SnGe3 (tin germanide) (P3m1, #156), -3% axial strain in the [11-20] direction
functional: GGA-PBEsol
cell volume per atom: 25 Å³ per atom

Ir-Rh compound Ir3Rh (Pm-3m, #221)
functional: r²SCAN
cell volume per atom: 14 Å³ per atom

CaZnGeS4 (I-4, #82)
functional: GGA-PBEsol
enthalpy of formation: -1.0 eV atom⁻¹

Ca2LaGaN (calcium lanthanum gallium nitride) (P4/mmm, #123)
functional: HISS
cell volume per atom: 24 Å³ per atom

Ti-Co-Ni compound Ti4Co7Ni (P2/m, #10), pressurized to 20 GPa
functional: HSE03
cell volume per atom: 11 Å³ per atom

Li3NbTe4 (lithium niobium telluride) (P-43m, #215)
functional: GGA-PBEsol
lowest ω_opt(Γ) (< 0 if imaginary): 25.32 cm⁻¹
average high-frequency dielectric constant: 4.607
long-wavelength index of refraction (isotropic average): 2.147
n_e − n_o: 0.000

LiAg4H5 (lithium silver hydride) (I4/m, #87)
functional: r²SCAN
volumetric mass density: 6.781 g/cm³
avg. NN distance r_NN: 1.902 Å
a-axis lattice constant: 7.791 Å
length of lattice vector c: 3.578 Å
avg. 1NN shell distance (H site): 2.031 Å

ScAl4P3Se3 (Pmm2)
functional: r²SCAN
volumetric mass density: 3.057 g/cm³
avg. NN distance r_NN: 2.384 Å
a-axis lattice constant: 3.900 Å
cell length b: 11.83 Å
length of lattice vector c: 5.682 Å
average Sc-site bond length (4 nearest neighbors): 2.556 Å

BSH (P21/m)
functional: vdW-DF3-opt1
enthalpy of formation: -0.3 eV atom⁻¹

ScCo3B2 (scandium cobalt boride) (P6/mmm, #191)
functional: r²SCAN
remark: without LO-TO splitting
highest optical phonon frequency at Γ: 675 cm⁻¹

Si5C (I-4m2, #119), pressurized to 10 GPa
functional: mBEEF
cell volume per atom: 15 Å³ per atom

Ta3Ru4Cu (Pmmm)
functional: WC
N(E) within ~0.2 eV of E_F: 0.337 states/eV per atom